First-principles data

According to DFT (r2SCAN), AlY3La4O12 [P-1] (remark: doubtful) has a me* of 2.68 m₀.
At the DFT (LDA) level, a neutral In interstitial in Mo3InS3 [P63/m] (28-atom cell, from the pure elements) (remark: doubtful: it includes the strain energy of another functional's geometry) shows a formation energy of 0.29 eV.
According to TASK, YScTa2O8 [P2] has a me* of 2.08 m₀.
At the PET-MAD-S 1.6 (machine-learned potential) level, the point defect Ga_Sn (site 4 of 4) in Sn4Mg2Sr [P-1] (site fraction 1/16) shows a substitutional energy of -0.06 eV.
According to PET-OMat-S (machine-learned potential), Al4Pd3Ca2Ge [P-4m2] has an elastic stiffness coefficient c44 of 15.17 GPa and a VRH Poisson's ratio of 0.404.
At the HSE12s+SOC level, W2MoTaB2 [Cmmm] (remark: doubtful: it includes the strain energy of another functional's geometry) shows a ΔE_mix vs. P4/mbm TaWB and P4/mbm MoWB of -8.195 meV atom⁻¹.
At the DFT-PBEsol level, Co2CaB2N [I4/mmm] shows a lowest Γ-point phonon frequency excluding acoustic modes (imaginary reported as negative) of 190.0 cm⁻¹.
At the MACE-MPA-0+D3(BJ) (machine-learned potential) level, Al4ZnAs4Se [R3m] shows an elastic stiffness coefficient c44 of 29.35 GPa, a VRH Poisson's ratio of 0.321, a vL (polycrystal) of 5.655 km s⁻¹, a transverse elastic wave velocity in the polycrystal of 2.902 km s⁻¹ and a Debye temperature from elastic constants of 341.6 K.
According to r2SCAN+SOC, Hf4Ta4GaSi3 [P2] (remark: doubtful: it includes the strain energy of another functional's geometry) has a ΔE_mix vs. Ima2 HfTaGa and Ima2 HfTaSi of -2.660 meV atom⁻¹.
At the TPSS level, CrAsTe(100) [Pca2_1] (12.6 Å thin film) shows an electron affinity χ of 4.65 eV.
At the DFT (r2SCAN) level, AlCo2U2 [P4/mbm] shows a D(E) averaged from about 0.4 eV below to about 0.4 eV above EF of 1.890 states/eV per atom.
At the MS1 level, a thin film exposing the (001) face of Cu2Pt (thickness of about 11 Å, with substitution of the outermost Cu by Ni) (remark: doubtful) shows a WF of 5.18 eV.